Compound; Space group; Case; Theory; Remark; Result
Mo3In17FeO36; #1; -; r²SCAN; -; bulk elastic modulus 163 GPa
(130)-oriented InGd3Si surface; #65; -; r²SCAN; -; surface energy per unit area 1.08 J/m2
(130)-oriented Pb5Au3Ba2 surface; #72; -; r²SCAN; -; surface energy per unit area 0.48 J/m2
Ba2N; #166; -; r2SCAN+rVV10; -; E_f -0.64 eV atom⁻¹
Ba5OS4; #79; -; r²SCAN; -; cell volume per atom 31.0 Å3/atom
MgBa2P2; #36; -; r2SCAN+rVV10; -; theoretical Eg 1.20 eV
InSc3S6; #43; -; r2SCAN+rVV10; -; "shear modulus 38 GPa; modulus of elasticity in tension 94 GPa"
Co2Sc3Si3; #63; -; r²SCAN; the magnetic order is undecided; magnetic moment per atom 0.00 μ_B/atom
Au2Se3O10; #36; -; the study of doping limits (r2SCAN+rVV10, against HSE06's band edges); -; "depth of the n-type pinning level below the bottom of the conduction band -1.00 eV; EF − EV at the p-type doping limit 0.58 eV; lower of the n-type and p-type doping limits -1.00 eV"
Rh4Hf3Li; #123; -; r²SCAN; -; "shear modulus 52 GPa; modulus of elasticity in tension 140 GPa"
CsAg3Se2; C2/m; -; HSE06; -; theoretical Eg 0.97 eV
InBiO4; #13; -; HSE06; -; cell volume per atom 12.9 Å3/atom
YPaO4; I41/amd; -; HSE06; -; theoretical Eg 4.49 eV
CuAg2PO4; #1; Mo atom occupying a Cu lattice site (MoCu); r2SCAN, against HSE06's band edges; -; "distance of the deepest charge transition level from the closer band edge 0.80 eV; defect-related photoluminescence (PL) peak energy 0.19 eV; classical energy barrier to non-radiative capture at the defect 0.01 eV"
(10-14)-oriented Hf16C5N3 surface; #166; -; the study of adsorption in HSE06+D4 (starting from r2SCAN's structures); on one of two sides that nearly tie; "HSE06-D4 Ead of H -0.98 eV; HSE06-D4 Ead of N -4.05 eV; E_ads(H) − E_ads(N) (HSE06+D4) 3.07 eV"
(112)-oriented SnIn2PdBa surface; #107; -; r²SCAN; on the Pd side of (112), O next to Ba, H to Ba and Pd; "H2O dissociation barrier relative to the adsorbed molecule at the r2SCAN level 0.91 eV; r2SCAN activation energy for H2O dissociation from the gas phase 0.25 eV; transition-state (TS) energy for H2O splitting at the r2SCAN level 0.251 eV"